DFT results

the aqueous oxidation of the Si-H bond of Si-H on the dimer of a nine-atom cage cut from Si(100) and capped with H (a cluster model of silicon) by peracetic acid with HF (3 further explicit waters, etchant at 1 mol/L, its parts already together, one-step oxidation) was studied in LC-ωPBE-D3(BJ)/SMD//B3LYP-D4 (remark: this method missed its lab check; the change with temperature is unreliable), where its log10(k_Eyring/s⁻¹) per bond at 80 °C with 1 mol/L pre-associated etchant equals -10.8. Within ωB97M-V//r²SCAN+rVV10, the reaction O-H* + Si2Cl6 → O-Si(SiCl3)Cl2* + HCl (first ligand exchange; SiCl3 = trichlorosilyl) on OH/H-terminated AlN(10-10), with one OH per surface Al and one H per surface N (0.93 nm² cell) (remark: r2SCAN+rVV10 missed its lab check on barriers; a barrierless path may exist; a lower path may exist) is found to have an activation barrier relative to the adsorbed state of 0.44 eV, a saddle-point energy relative to the separated reactants of -0.32 eV, a reverse barrier from an intermediate of 1.10 eV and an overall activation energy, largest rise from any state to a later one, with desorption included of 0.49 eV. Within rev-vdW-DF2, SiHCl2 adsorbed on Si-terminated PtSi(011) (axes b < a < c) precovered with 3.8 CH3 per nm² (1.58 nm² cell) is found to have a total net Bader charge summed over the adsorbate atoms of -0.21 e, a Δφ on adsorption of 0.20 eV and a highest adsorbate normal-mode frequency (harmonic approximation) of 2162 1/cm. A Pt substitutional in diamond-cubic Ge (Fd-3m) (at the measured lattice, charge +1, spin 1/2, about C3v symmetry, nucleus: Ge with 1 Pt at 2.41 Å and 3 Ge at 2.46 Å, 2.41 Å from the atom with the most spin) was studied in r²SCAN on HSE06 geometries (remark: sensitive to the k-mesh; rough, as it's sensitive to the k-mesh; the isotropic part lacks core polarization), where its ⁷³Ge Fermi contact hyperfine interaction equals -65.0 MHz and its ⁷³Ge axial hyperfine parameter b (defined by A∥ = a + 2b) equals -9.32 MHz.